According to OFR2, Ta incorporated on the Mo sublattice in TiWMo2Co12 [P-6m2] (sublattice concentration 1/6) (remark: doubtful: it includes the strain energy of another functional's geometry) has a substitutional energy of -0.72 eV.

According to TM, B incorporated on the C sublattice (next to 3 Hf and 3 Ti) in HfTi3C2Se2 [P3m1] (sublattice concentration 1/8) (remark: doubtful: it includes the strain energy of another functional's geometry) has a substitutional energy of 0.66 eV.

According to rVV10, Al incorporated on the Sn sublattice (site 2 of 2) in ZrNbSn2S8 [Pm] (sublattice concentration 1/8) (remark: doubtful) has a substitutional energy of -1.38 eV.

At the hybrid DFT (HSE06) level, Cu substituting for Mn in MnFeSi2 [Fm-3m] (1 in 8) shows a substitutional energy of -1.65 eV.

According to BEEF-vdW, Ni incorporated on the Ir sublattice in RuIr [I41/amd] (sublattice concentration 1/16) (remark: doubtful) has a substitutional energy of 0.43 eV.

At the hybrid DFT (HSE06) level, Pb incorporated on the Al sublattice (next to 10 Al, 1 Mo and 1 Ta) in TaMoCo3Al7 [P1] (sublattice concentration 1/21) shows a substitutional energy of 1.90 eV.

At the DFT (LDA) level, Al substituting for Ga in AgGaSe2 [P-4m2] (1 in 8) (remark: doubtful: it includes the strain energy of another functional's geometry) shows a substitutional energy of -0.74 eV.

According to MACE-MPA-0 (machine-learned potential), Se incorporated on the P sublattice (6-fold site) in Ca3Al2P4 [C2/c] (sublattice concentration 1/16) has a substitutional energy of -0.80 eV.

At the PET-OMAD-S (machine-learned potential) level, Al incorporated on the Ge sublattice (site 3 of 7) in Sn3Ge7Si2 [Cm] (sublattice concentration 1/21) shows a substitutional energy of 0.17 eV.

According to DFT (LDA), P incorporated on the S sublattice (site 1 of 2) in In3Se2S2 [R3m] (sublattice concentration 1/8) has a substitutional energy of 0.70 eV.

At the MACE-MPA-0 (machine-learned potential) level, N incorporated on the B sublattice in GdRu3B2 [P6/mmm] (sublattice concentration 1/12) shows a substitutional energy of 0.73 eV.

According to PET-MAD-S 1.6 (machine-learned potential), Pt substituting for Zr in rock-salt ZrN [Fm-3m] (1 in 27) has a substitutional energy of 5.61 eV.